DFT results

## Ge2Bi2S5 (space group P-3m1), +2.4% (0001) biaxial strain, out-of-plane dimension fixed
r²SCAN+rVV10 results
mean distance to the nearest neighbour: 2.743 Å
shortest distance from Ge to its first shell of neighbours: 2.752 Å
longest distance from Ge to its first shell of neighbours: 2.764 Å

## Al3B4N5As2 (space group Imm2)
r2SCAN results
volume: 10 Å³/atom

## Cd2SeTe (space group P-4m2), +1% uniaxial deformation along [100]
r2SCAN results
lowest optical phonon at the zone centre (negative if imaginary): 38.01 cm⁻¹

## Pd8Sn3Pb (space group Pm)
TASK results
density of states within about 0.4 eV of the Fermi level: 0.336 states/eV per atom

## Ta4Ni (space group Fmmm)
PBEsol+DMFT results
largest lasting moment of a d shell in the paramagnet: 0.068 μB
largest instantaneous moment of a d shell: 1.055 μB
mass enhancement of the quasiparticles: 1.046

## Mn2Ir3Ge (space group P63/mmc)
TASK results
remark: not the ground state
magnetic moment: 1.5 μB/atom

## Pb2AlNbO6 (space group Fm-3m)
HSE06 results
volume: 12 Å³/atom

## Heusler Co2MnGa (space group Fm-3m)
PBEsol results
density of states within about 0.2 eV of the Fermi level: 0.564 states/eV per atom
mean Fermi velocity: 1.894 10⁵ m/s
spin polarisation near the Fermi level: 74.53 %
shear modulus (Hill average): 94.45 GPa
Young's modulus (Hill average): 248.2 GPa
elastic constant C11: 279.1 GPa

## Ga7N2P5 (space group I-4m2), +2.25% uniaxial strain along [001]
PBEsol results
remark: doubtful: the gap is so narrow that the bands may be inverted
hole mass (harmonic mean over directions): 0.127 m_e

## Ti2CrIr2NiGa2 (space group P-4m2)
PET-OMat-S (machine-learned potential) results
bulk modulus: 190 GPa

## CS2 (space group P42/mnm)
LAK results
remark: doubtful
hole mass (harmonic mean over directions): 1.190 m_e

## Pd4AuAgSn4 (space group Pm)
PBEsol results
elastic Debye temperature: 205.1 K

## CaS2O7 (space group P-1)
PBEsol results
remark: doubtful
hole mass (harmonic mean over directions): 8.792 m_e

## MoNi5 (space group P-62m)
WC results
density of states within about 0.2 eV of the Fermi level: 1.151 states/eV per atom

## KO (space group Cmce), -1.5% uniaxial deformation along [100]
r2SCAN results
energy relative to the unstrained cell: 0.795 meV/atom
uniaxial stress, positive in tension: -0.802 GPa

## C15 NbCo2 (space group Fd-3m)
rSCAN results
density of states within about 0.2 eV of the Fermi level: 1.491 states/eV per atom

## FeCoNi6 (space group Cmcm), +0.5% isotropic strain within the (010) plane
PBEsol results
longest distance from Ni to its first shell of neighbours: 2.500 Å
strain normal to the (010) plane: -0.586 %

## InBi (space group P4/nmm)
PBEsol results
density of states within about 0.2 eV of the Fermi level: 0.291 states/eV per atom
mean Fermi velocity: 6.613 10⁵ m/s

## K4Ag3AuZr2S8 (space group C2), +1.6% uniaxial deformation along [001]
r2SCAN results
remark: doubtful
hole mass (harmonic mean over directions): 0.780 m_e

## Li2UO4 (space group Cmmm)
HSE06 results
theoretical band gap: 4.0 eV

## Pb4GeTe5 (space group R-3m)
HSE06 results
theoretical smallest direct gap: 1.022 eV

## Mg2HgS2Te (space group Cm)
WC results
theoretical band gap: 1.2 eV

## In2CO (space group R-3m), -0.8% biaxial strain in the (0001) plane
PET-MAD-S 1.6 (machine-learned potential) results
energy relative to the unstrained cell: 1.609 meV/atom
mean in-plane stress, positive in tension: -2.157 GPa

## In4GaAlN6 (space group P3)
LAK results
hole mass (harmonic mean over directions): 0.350 m_e